First-principles data

[ωB97M-V//ωB97X-D3(BJ)] entrance complex for the GaF2 + GeH3F abstraction channel of the gas-phase GaF3 + GeH3 reaction, in the doublet electronic state (remark: not checked against measurements): relative enthalpy ΔH at 298 K (isolated reactants taken as zero) = -41.0 kJ mol⁻¹
[r2SCAN+rVV10 on r2SCAN geometries] extra Rh atom in OSG (SiCOH) in which one quarter of the bridges are CH2, lowest-energy site per supercell, averaged over supercells (remark: not checked against measurements; the glass is a bond-switching model; inside a band): ε(3+/2+) − Ev = -1.23 eV, ε(2+/+) − Ev = -0.08 eV
[r2SCAN on HSE06 geometries] hexagonal La2O3 (P-3m1), Hf on La's site next to a vacancy of O, charge -3, spin 1, on the O site with 4 La at a mean 2.39 Å, about Cs symmetry, nucleus: La with 7 O at 2.39 to 2.82 Å, 6.58 Å from the atom with the most spin (remark: the ground state is unsure): site spin magnetisation (Voronoi-cell integration) = -0.010 electrons
[HSE06-D3(BJ)//r2SCAN+rVV10] F-covered GaN(0001) having three F atoms for each four uppermost Ga, ligand transfer F* + TiCl4 → Cl* + TiFCl3, which hands Cl to a top Ga atom (originally bonded to 3 N and 3 F), surface area of 1.40 nm² per cell (remark: not checked against measurements; the polar slab has an unscreened field): ΔEr between separated reactants and separated products, surface in its lowest-lying structure found = -0.79 eV
[DFT-HSE06] monoclinic hafnium oxide, (Al(Hf)–W(Hf)) defect complex, charge 0, spin 1/2, about C1 symmetry, nucleus: W with 7 O at 1.93 to 2.20 Å, part of the defect and with the most spin (remark: transition-metal guests' couplings missed their lab check; much of the isotropic part may be the PAW potential's error; the PAW potential made test molecules' isotropic parts too large; the orbital term is left out, and may be large; the isotropic part lacks core polarization; in a test radical the isotropic part was over 25% off the all-electron value): tungsten-183 principal hyperfine parameter of least magnitude = -104 MHz, principal ¹⁸³W hyperfine coupling constant (second largest in magnitude) = -199 MHz, largest-magnitude principal value of the ¹⁸³W hyperfine tensor = -229 MHz
[r2SCAN on HSE06 geometries] corundum (alumina), (Ge(Al)–Hf(Al)) defect complex, charge +1, spin 1/2, about C3 symmetry, nucleus: O with 4 Al at 1.86 to 1.98 Å, 4.91 Å from the atom with the most spin, mean of 3 alike (remark: this charge is never the stable one): ¹⁷O quadrupole coupling constant = 2.77 MHz, site spin magnetisation (Voronoi-cell integration) = 0.005 electrons
[B3LYP-D4/C-PCM] intermediate in the aqueous oxidation of the Si-H bond of Si(OH)-H on an edge of a ten-atom cage cut from silicon and capped with H, as on a (100) face (a cluster model of silicon) by H2O2 with HF, 3 further explicit waters, etchant at 1 mol/L, its parts already together, multistep oxidation; at this point: adduct: silicon–hydrogen separation along the bond to the leaving group = 1.489 Å
[HISS] vacancy on the Ga site near the interface of Al2O3 and As-terminated In0.5Ga0.5As (001), 2.4 Å from interface 1 toward the In0.5Ga0.5As bulk, top As-terminated (001) In0.5Ga0.5As/Al2O3 boundary, bonds to 4 As (remark: one site in one model; one charge is only metastable; includes a wider rearrangement of the stack; not converged with the cell's size; the same calculation in HSE06 missed its lab check): energy of the -1/-3 transition level relative to the valence-band edge of In0.5Ga0.5As = 0.94 eV